DFT results

| Crystal | Symmetry | Theory | Elastic constant C11 [GPa] | Elastic constant C12 [GPa] | Elastic constant C13 [GPa] | Elastic constant C33 [GPa] | Elastic constant C44 [GPa] | Elastic constant C66 [GPa] |
|---|---|---|---|---|---|---|---|---|
| TaNi5Cu2 | No. 139 | DFT-r2SCAN | 299 | 167 | 180 | 265 | 120 | 121 |